Calculations on Pb3Sn2MgS6 (space group C2/m) with PET-OMAD-S (machine-learned potential) yield a formation energy per atom of -0.65 eV per atom.
Calculations on Al1 Lu1 Te4 Zn1 (space group I-4) with HSE06 yield a formation energy per atom of -0.80 eV per atom.
With SevenNet-l3i5 (machine-learned potential), we obtain for C1 Hf1 Si1 V1 (space group R3m) a formation energy per atom of -0.68 eV per atom.
Calculations on BaSn3O4 (space group P-62c) with r²SCAN yield a formation energy per atom of -1.89 eV per atom.
With vdW-DF-C09, we obtain for Cl1 Se1 Y1 (space group Pmmn) a formation energy per atom of -2.29 eV per atom.
Calculations on Co2 Mg4 Ni1 Rh1 Sb4 (space group I222) with HSE06 (remark: doubtful: it includes the strain energy of another functional's geometry) yield a formation energy per atom of -0.45 eV per atom.
With OFR2, we obtain for Se2 Sn1 Te4 W2 (space group P3m1) (remark: doubtful: it includes the strain energy of another functional's geometry) a formation energy per atom of -0.09 eV per atom.
With BEEF-vdW, we obtain for Ba4 O12 Ru1 Sn2 Ti1 (space group R-3m) (remark: doubtful: it includes the strain energy of another functional's geometry) a formation energy per atom of -2.36 eV per atom.